orthorhombic SrSn(001)/rhombohedral BaGeF₆(112̄0) interface by r²SCAN+rVV10 with HSE06 band edges (remark: this method failed a lab check: a barrier's change between two metals on one substrate) -> E_c − E_F at the interface 0.853 eV, E_F − E_v at the interface 7.70 eV
Pna21 ZnSiN2(100) on P63mc AlN(10-10) by r²SCAN+rVV10 -> interface separation energy 4.77 J m⁻², smallest cross-interface atomic separation 1.78 Å, interfacial dipole 0.767 eV